Within PET-OMAD-S (machine-learned potential), herzenbergite (SnS) (1.5 GPa) (remark: without LO-TO splitting) is found to have a top optical phonon of 281 cm⁻¹.
Hf2SnSSe5 (P3m1) was studied in rVV10 (remark: without LO-TO splitting), where its top optical phonon equals 281 cm⁻¹.
Within PBEsol, Hf3Si4C7 (R3m) (at the lattice parameters of Ti3Si4C7) (remark: without LO-TO splitting) is found to have a top optical phonon of 955 cm⁻¹.
BiGeSbSe4 (R3m) was studied in rVV10 (remark: without LO-TO splitting), where its top optical phonon equals 193 cm⁻¹.
Within r²SCAN+D3(BJ)-ATM, MgP2O6 (P-31m) (remark: without LO-TO splitting) is found to have a top optical phonon of 912 cm⁻¹.
Ti2RuZn (P4/mmm) (+2% uniaxial strain along [001]) was studied in PET-OMAD-S (machine-learned potential) (remark: without LO-TO splitting), where its top optical phonon equals 291 cm⁻¹.
AlBN2 (R3m) was studied in r2SCAN (remark: without LO-TO splitting), where its top optical phonon equals 1025 cm⁻¹.
Within PBEsol, V2GeO (R3m) (remark: without LO-TO splitting) is found to have a top optical phonon of 497 cm⁻¹.